DFT results

PET-OMat-S (machine-learned potential) gives AuNi6Ir (P4/mmm) a volume of 12 Å3/atom.

PBEsol gives Ga2Al3P5 (R3m) (+3.6% uniaxial strain along [11-20]) an orientationally averaged effective hole mass (harmonic average) of 0.285 m₀, an E_strain of 9.842 meV/atom and an applied uniaxial stress (σ > 0 for tension) of 4.293 GPa.

MACE-MPA-0 (machine-learned potential) predicts that IrAuS4 (P2/m) has a bulk modulus B of 57 GPa.

In the lab, TiO2 (anatase, I41/amd) shows a hole mass of 0.8 m_e. GFN1-xTB (tight binding) predicts that ramsdellite titania (Pnma) has an orientationally averaged effective hole mass (harmonic average) of 1.148 m₀.

PBEsol gives AlCr3FeZnSe8 (R3m) (remark: not the ground state) a volume of 20 Å3/atom.

rVV10 gives OsS2Cl12 (C2/m) a bulk modulus B of 11 GPa.

PBEsol predicts that Mg4SSe2Te (C222) (-1.6% uniaxial strain along [001]) (remark: doubtful) has an orientationally averaged effective hole mass (harmonic average) of 1.240 m₀.

r2SCAN predicts that ScYN2 (C2/m) (uniaxially strained by -4.5% along [010], zero transverse strain) has a mean nearest-neighbour distance of 2.273 Å, a shortest bond length from Y to its first coordination sphere of 2.298 Å and a longest Y bond length in the first coordination shell of 2.419 Å.

TM predicts that PdNiK4S4 (C2/m) (ε_biax = -3.6% in the (001) plane) has a computed band gap of 0.9 eV.

N12 predicts that GaInS3 (R3m) has a me* of 0.29 m₀.

PET-OMAD-S (machine-learned potential) gives BiAgSiSe4 (P1) a bulk modulus B of 24 GPa.

PBEsol predicts that Ga2Co3Ni3 (Pmmm) has an E_f of -0.2 eV/atom.

B3LYP gives CSe (Pnma) a computed Eg^dir of 4.545 eV.

LDA predicts that Li3Pd7 (C2/m) (in the Ni7Li3 lattice) (remark: doubtful: a control may not isolate what it is meant to, or may not be quite as described) has a mean density of states in a window of roughly ±0.2 eV centred on EF of 0.625 states/eV per atom.

CAM-B3LYP gives In3AlAs2Sb2 (P-4m2) (on the lattice of In3AlP2Sb2) a computed Eg^dir of 3.291 eV.

HSE06 gives CeK2F6 (P-62m) a computed Eg^dir of 4.465 eV.